{"compound": "methylated amorphous SiO2 as a model for SiOCH, with 2.8 Si–CH3 nm⁻² and 1.4 OH nm⁻²", "system": "reaction O-H* + Ru(EtCp)(NC4H4) → O-Ru(NC4H4)* + EtCpH (Ru(EtCp)(NC4H4) = (ethylcyclopentadienyl)(pyrrolyl)ruthenium), 1.45 nm² cell", "method": "ωB97M-V//r2SCAN+rVV10", "remark": "r2SCAN+rVV10 missed its lab check on barriers; a lower path may exist; one patch of a glass that a learned potential made; the slab may have a lower form", "Ea from the adsorbed state [eV]": 2.57, "apparent barrier (transition state vs. separated reactants) [eV]": 1.49}